Simulation summary

## AlCNi3 [Pm-3m, no. 221], uniaxial [110] strain of +3%
PBEsol results
density of states within about 0.2 eV of the Fermi energy: 0.419 states/eV per atom
energy difference ΔE with respect to the unstrained lattice: 4.635 meV per atom
applied uniaxial stress (σ > 0 for tension): 4.986 GPa

## CSiSnV [P3m1, no. 156]
PBE results
cell volume per atom: 18.0 A^3/atom

## KNiVO4 [R-3]
PBE+U results
cell volume per atom: 15.5 A^3/atom

## α-cristobalite SiO2 [P41212], -0.75% biaxial strain in the (001) plane
PBEsol results
energy difference ΔE with respect to the unstrained lattice: 0.591 meV per atom
direction-averaged in-plane stress σ_ip (positive for tension): -0.379 GPa